{"formula": "ScRh2Si2", "sg": "I4/mmm", "case": "on the lattice of ScCu2Si2", "xc": "GGA-PBEsol", "e-ph resistivity at 300 K (I ∥ ab) [μΩ-cm]": 17.57, "c-axis electron-phonon resistivity at 300 K [μΩ-cm]": 7.263, "electron-phonon coupling constant λ": 0.233, "electronic mean free path at T = 300 K [nm]": 12.28}
{"formula": "SrPt2ZnGa", "sg": "I-4m2", "xc": "r²SCAN", "e-ph resistivity at 300 K (I ∥ ab) [μΩ-cm]": 13.70, "c-axis electron-phonon resistivity at 300 K [μΩ-cm]": 17.18, "electron-phonon coupling constant λ": 0.401, "electronic mean free path at T = 300 K [nm]": 9.264}
{"formula": "YZrAs", "sg": "P4/nmm", "xc": "r²SCAN", "e-ph resistivity at 300 K (I ∥ ab) [μΩ-cm]": 32.70, "c-axis electron-phonon resistivity at 300 K [μΩ-cm]": 151.3, "electron-phonon coupling constant λ": 0.440, "electronic mean free path at T = 300 K [nm]": 3.628}
{"formula": "BaPtCu", "sg": "P-6m2", "case": "on the lattice of BaPtZn", "xc": "GGA-PBEsol", "e-ph resistivity at 300 K (I ∥ ab) [μΩ-cm]": 9.948, "c-axis electron-phonon resistivity at 300 K [μΩ-cm]": 31.81, "electron-phonon coupling constant λ": 0.163, "electronic mean free path at T = 300 K [nm]": 15.89}
{"formula": "Hf3TaC4", "sg": "P4/mmm", "xc": "r²SCAN", "e-ph resistivity at 300 K (I ∥ ab) [μΩ-cm]": 18.52, "c-axis electron-phonon resistivity at 300 K [μΩ-cm]": 14.48, "electron-phonon coupling constant λ": 0.448, "electronic mean free path at T = 300 K [nm]": 9.882}
{"formula": "NiAl4", "sg": "R-3m", "xc": "r²SCAN", "e-ph resistivity at 300 K (I ∥ ab) [μΩ-cm]": 5.773, "c-axis electron-phonon resistivity at 300 K [μΩ-cm]": 5.228, "electron-phonon coupling constant λ": 0.332, "electronic mean free path at T = 300 K [nm]": 17.43}
{"formula": "Ca2PdN2", "sg": "I4/mmm", "xc": "r²SCAN", "e-ph resistivity at 300 K (I ∥ ab) [μΩ-cm]": 36.67, "c-axis electron-phonon resistivity at 300 K [μΩ-cm]": 34.71, "electron-phonon coupling constant λ": 0.378, "electronic mean free path at T = 300 K [nm]": 5.176}
{"formula": "NbTiCN", "sg": "P-6m2", "xc": "r²SCAN", "e-ph resistivity at 300 K (I ∥ ab) [μΩ-cm]": 43.65, "c-axis electron-phonon resistivity at 300 K [μΩ-cm]": 67.28, "electron-phonon coupling constant λ": 0.606, "electronic mean free path at T = 300 K [nm]": 3.100}